DFT results

With DFT (r2SCAN), we obtain for Ca₂Hf₃O₈ (C2/m, no. 12) a shear modulus of 55 GPa and a Young's modulus of 144 GPa.
Calculations on chalcopyrite MgSnP₂ with DFT (r2SCAN) yield a shear modulus of 29 GPa and a Young's modulus of 76 GPa.